{"compound": "ordered CdSe0.5Te0.5", "space_group": "P2", "system": "v(Se)^× defect (site 2 of 2), 24-atom cell", "method": "HSE06@PBE", "theoretical widest gap near the Fermi level [eV]": 1.534, "theoretical gap between filled and empty levels [eV]": 1.534}
{"compound": "NaCl", "system": "(001) film, about 14 Å thick, with Li for the outermost Na", "method": "HSE06@PBE", "electron affinity [eV]": 1.90}
{"compound": "ordered Sn0.5Ge0.5", "space_group": "R-3m", "system": "(11-20) surface plane, 8.8 Å film, hydrogen-capped", "method": "PBE", "theoretical smallest direct gap [eV]": 0.230}
{"compound": "ordered SrSe0.25S0.75", "space_group": "Pm-3m", "method": "LDA", "energy of formation [eV/atom]": -2.26}
{"compound": "PtSeTe", "space_group": "P3m1", "system": "(11-20) surface plane, 7.8 Å film", "method": "PBE", "work function [eV]": 5.02}
{"compound": "NiSb2", "space_group": "Pnnm", "system": "(010) surface, 12.8 Å film", "method": "PBE", "work function [eV]": 4.49}
{"compound": "Ga3Te2Se", "space_group": "Cm", "method": "MACE-MPA-0+D3(BJ) (machine-learned potential)", "lowest optical phonon at the zone centre (negative if imaginary) [cm⁻¹]": 36.93}
{"compound": "ZnO", "space_group": "F-43m", "system": "Zn(i)^× defect, 32-atom cell, O-rich", "method": "MACE-MPA-0+D3(BJ) (machine-learned potential)", "defect formation energy [eV]": 6.30}
{"compound": "PbSnSSe", "space_group": "Pmm2", "system": "v(S)^× defect, 32-atom cell, from the pure elements", "method": "PBE", "defect formation energy [eV]": 1.75}
{"compound": "ordered Na0.5Li0.5NbO3", "space_group": "R3", "method": "PBE", "theoretical band gap [eV]": 3.23}
{"compound": "orthorhombic PdS2", "system": "two-dimensional (2D) nanosheet, 2 layers", "method": "rVV10", "ionization energy [eV]": 5.36}
{"compound": "Li2BiSbO6", "space_group": "R3", "system": "Li(Bi)^× defect, 40-atom cell, from the pure elements", "method": "PET-OMat-S (machine-learned potential)", "defect formation energy [eV]": 4.60}